First-principles data

Task: estimate the r2SCAN result for Zn2Ni4CoSi8 (#119) (spin-orbit: if heavy).
Answer: logarithmic mean energy of the phonons that couple 23.1 meV, London penetration depth without defects in r2SCAN, with any correction for spin-orbit coupling 40 nm, coherence length without defects in r2SCAN, with any correction for spin-orbit coupling 3313 nm and product of λ and the phonons' mean square energy in r2SCAN, with any correction for spin-orbit coupling 331 meV²

Q: What does PBEsol give for Pd4LiO5 (#10)?
A: The logarithmic mean energy of the phonons that couple is 20.4 meV and the product of λ and the phonons' mean square energy is 71 meV².

Q: What does PBEsol give for C14 Be2Mo (#194)?
A: The logarithmic mean energy of the phonons that couple is 37.9 meV, the London penetration depth without defects is 59 nm, the coherence length without defects is 1318 nm and the product of λ and the phonons' mean square energy is 816 meV².

Task: estimate the r2SCAN result for ScB12 (I-42m) (spin-orbit: if heavy).
Answer: logarithmic mean energy of the phonons that couple 29.5 meV, London penetration depth without defects in r2SCAN, with any correction for spin-orbit coupling 54 nm, coherence length without defects in r2SCAN, with any correction for spin-orbit coupling 312 nm, spread of the superconducting gap over the Fermi surface in r2SCAN, with any correction for spin-orbit coupling 35 % and product of λ and the phonons' mean square energy in r2SCAN, with any correction for spin-orbit coupling 1121 meV²

Task: estimate the r2SCAN result for TiBe3N3 (#194) (spin-orbit: if heavy).
Answer: logarithmic mean energy of the phonons that couple 29.5 meV, London penetration depth without defects in r2SCAN, with any correction for spin-orbit coupling 61 nm, coherence length without defects in r2SCAN, with any correction for spin-orbit coupling 71 nm, spread of the superconducting gap over the Fermi surface in r2SCAN, with any correction for spin-orbit coupling 44 % and product of λ and the phonons' mean square energy in r2SCAN, with any correction for spin-orbit coupling 954 meV²

Q: What does PBEsol give for AgCu2Pd4H3 (#107)?
A: The logarithmic mean energy of the phonons that couple is 33.0 meV and the product of λ and the phonons' mean square energy is 771 meV².

Q: What does PBEsol give for Ta4N5 (#87)?
A: The logarithmic mean energy of the phonons that couple is 20.0 meV, the London penetration depth without defects is 47 nm, the coherence length without defects is 139 nm, the spread of the superconducting gap over the Fermi surface is 47 % and the product of λ and the phonons' mean square energy is 783 meV².

Task: estimate the r2SCAN result for Ti4C3 (#65) (spin-orbit: if heavy).
Answer: logarithmic mean energy of the phonons that couple 44.1 meV and product of λ and the phonons' mean square energy in r2SCAN, with any correction for spin-orbit coupling 887 meV²

Q: What does PBEsol give for NaBi3 (Pm-3m)?
A: The logarithmic mean energy of the phonons that couple is 4.8 meV, the London penetration depth without defects is 45 nm, the coherence length without defects is 57 nm, the spread of the superconducting gap over the Fermi surface is 26 % and the product of λ and the phonons' mean square energy is 52 meV².

Q: What does PBEsol give for Nb2ZrC3 (#139)?
A: The logarithmic mean energy of the phonons that couple is 28.9 meV, the London penetration depth without defects is 42 nm, the coherence length without defects is 62 nm, the spread of the superconducting gap over the Fermi surface is 48 % and the product of λ and the phonons' mean square energy is 1258 meV².

Task: estimate the r2SCAN result for Tc16Zr4MgSc3 (#156) (spin-orbit: if heavy).
Answer: logarithmic mean energy of the phonons that couple 14.8 meV, London penetration depth without defects in r2SCAN, with any correction for spin-orbit coupling 93 nm, coherence length without defects in r2SCAN, with any correction for spin-orbit coupling 7 nm, spread of the superconducting gap over the Fermi surface in r2SCAN, with any correction for spin-orbit coupling 24 % and product of λ and the phonons' mean square energy in r2SCAN, with any correction for spin-orbit coupling 438 meV²

Q: What does r2SCAN give for VSi2 (#22) (spin-orbit: if heavy)?
A: The logarithmic mean energy of the phonons that couple is 32.5 meV and the product of λ and the phonons' mean square energy in r2SCAN, with any correction for spin-orbit coupling is 346 meV².

Q: What does PBEsol give for ErGa3 (Pm-3m)?
A: The logarithmic mean energy of the phonons that couple is 12.8 meV, the London penetration depth without defects is 34 nm, the coherence length without defects is 433 nm, the spread of the superconducting gap over the Fermi surface is 26 % and the product of λ and the phonons' mean square energy is 126 meV².

Q: What does r2SCAN give for Nb2CN (P63/mmc) (spin-orbit: if heavy)?
A: The logarithmic mean energy of the phonons that couple is 26.8 meV, the London penetration depth without defects in r2SCAN, with any correction for spin-orbit coupling is 48 nm, the coherence length without defects in r2SCAN, with any correction for spin-orbit coupling is 73 nm, the spread of the superconducting gap over the Fermi surface in r2SCAN, with any correction for spin-orbit coupling is 18 % and the product of λ and the phonons' mean square energy in r2SCAN, with any correction for spin-orbit coupling is 917 meV².

Task: estimate the PBEsol result for NiAs-type PbPt.
Answer: logarithmic mean energy of the phonons that couple 7.4 meV, London penetration depth without defects 39 nm, coherence length without defects 244 nm, spread of the superconducting gap over the Fermi surface 67 % and product of λ and the phonons' mean square energy 60 meV²

Task: estimate the r2SCAN result for CoScB4 (#65) (spin-orbit: if heavy).
Answer: logarithmic mean energy of the phonons that couple 49.0 meV and product of λ and the phonons' mean square energy in r2SCAN, with any correction for spin-orbit coupling 1109 meV²

Q: What does PBEsol give for C14 Laves phase Tc2Sc?
A: The logarithmic mean energy of the phonons that couple is 15.8 meV, the London penetration depth without defects is 72 nm, the coherence length without defects is 8 nm, the spread of the superconducting gap over the Fermi surface is 46 % and the product of λ and the phonons' mean square energy is 479 meV².

Q: What does PBEsol give for Nb2B2C (R-3m)?
A: The logarithmic mean energy of the phonons that couple is 30.6 meV, the London penetration depth without defects is 42 nm, the coherence length without defects is 49 nm, the spread of the superconducting gap over the Fermi surface is 36 % and the product of λ and the phonons' mean square energy is 1350 meV².

Q: What does PBEsol give for YScZr2N4 (R-3m)?
A: The logarithmic mean energy of the phonons that couple is 40.2 meV, the London penetration depth without defects is 37 nm, the coherence length without defects is 734 nm, the spread of the superconducting gap over the Fermi surface is 39 % and the product of λ and the phonons' mean square energy is 929 meV².

Q: What does r2SCAN give for Ti4N3 (Cmmm) (spin-orbit: if heavy)?
A: The logarithmic mean energy of the phonons that couple is 34.8 meV, the London penetration depth without defects in r2SCAN, with any correction for spin-orbit coupling is 58 nm, the coherence length without defects in r2SCAN, with any correction for spin-orbit coupling is 230 nm, the spread of the superconducting gap over the Fermi surface in r2SCAN, with any correction for spin-orbit coupling is 85 % and the product of λ and the phonons' mean square energy in r2SCAN, with any correction for spin-orbit coupling is 882 meV².

Task: estimate the r2SCAN result for RuB2 (#166) (spin-orbit: if heavy).
Answer: logarithmic mean energy of the phonons that couple 25.9 meV, London penetration depth without defects in r2SCAN, with any correction for spin-orbit coupling 55 nm, coherence length without defects in r2SCAN, with any correction for spin-orbit coupling 15 nm, spread of the superconducting gap over the Fermi surface in r2SCAN, with any correction for spin-orbit coupling 98 % and product of λ and the phonons' mean square energy in r2SCAN, with any correction for spin-orbit coupling 1695 meV²

Q: What does r2SCAN give for Tb4As3 (#220)?
A: The logarithmic mean energy of the phonons that couple is 10.9 meV, the London penetration depth without defects in r2SCAN is 101 nm, the coherence length without defects in r2SCAN is 40 nm, the spread of the superconducting gap over the Fermi surface in r2SCAN is 28 % and the product of λ and the phonons' mean square energy in r2SCAN is 137 meV².

Task: estimate the PBEsol result for InNb4Zr2 (#139).
Answer: logarithmic mean energy of the phonons that couple 13.0 meV, London penetration depth without defects 58 nm, coherence length without defects 24 nm, spread of the superconducting gap over the Fermi surface 38 % and product of λ and the phonons' mean square energy 266 meV²

Q: What does r2SCAN give for Al3Zn (#221) (spin-orbit: if heavy)?
A: The logarithmic mean energy of the phonons that couple is 21.5 meV, the London penetration depth without defects in r2SCAN, with any correction for spin-orbit coupling is 20 nm, the coherence length without defects in r2SCAN, with any correction for spin-orbit coupling is 1210 nm, the spread of the superconducting gap over the Fermi surface in r2SCAN, with any correction for spin-orbit coupling is 29 % and the product of λ and the phonons' mean square energy in r2SCAN, with any correction for spin-orbit coupling is 327 meV².

Task: estimate the r2SCAN result for TaBS (#164).
Answer: logarithmic mean energy of the phonons that couple 25.2 meV and product of λ and the phonons' mean square energy in r2SCAN 514 meV²

Task: estimate the r2SCAN result for AlNb3Mg2B12 (#191) (spin-orbit: if heavy).
Answer: logarithmic mean energy of the phonons that couple 41.7 meV, London penetration depth without defects in r2SCAN, with any correction for spin-orbit coupling 51 nm, coherence length without defects in r2SCAN, with any correction for spin-orbit coupling 308 nm, spread of the superconducting gap over the Fermi surface in r2SCAN, with any correction for spin-orbit coupling 39 % and product of λ and the phonons' mean square energy in r2SCAN, with any correction for spin-orbit coupling 1378 meV²

Task: estimate the r2SCAN result for PdLiGe (#194) (spin-orbit: if heavy).
Answer: logarithmic mean energy of the phonons that couple 6.5 meV, London penetration depth without defects in r2SCAN, with any correction for spin-orbit coupling 40 nm, coherence length without defects in r2SCAN, with any correction for spin-orbit coupling 134 nm, spread of the superconducting gap over the Fermi surface in r2SCAN, with any correction for spin-orbit coupling 59 % and product of λ and the phonons' mean square energy in r2SCAN, with any correction for spin-orbit coupling 154 meV²